Computed values

InV3O9 (No. 15), conduction-band electrons
functional: r2SCAN with spin–orbit coupling
highest power factor over relaxation time (600 K): 8.9 ×10¹⁰ W/(m K² s)
highest power factor over relaxation time (900 K): 9.2 ×10¹⁰ W/(m K² s)

Sr2CaTe3 (P-3m1), holes
functional: HSE06 with spin–orbit coupling
highest power factor over relaxation time (300 K): 5.2 ×10¹⁰ W/(m K² s)
highest power factor over relaxation time (600 K): 14 ×10¹⁰ W/(m K² s)
highest power factor over relaxation time (900 K): 23 ×10¹⁰ W/(m K² s)